Simulation summary

formula, space group, system, functional, electron affinity χ [eV], observed
(010) monoclinic BeZnS2 surface, Cm, 5.4 Å film, BEEF-vdW, 3.85, -
ceria (CeO2), -, "(111) face, 6.2 Å film", r2SCAN+SOC, 4.47, CeO2 (Fm-3m): electron affinity 4 eV (from conduction band minimum versus vacuum)